First-principles data

| crystal | space group | case | functional | remark | maximum zone-center phonon frequency (no LO-TO splitting) [cm-1] |
|---|---|---|---|---|---|
| MgCd3Te4 | P3m1 | +2% uniaxial strain along [1-100], other dimensions held | HSE06 | without LO-TO splitting | 252 |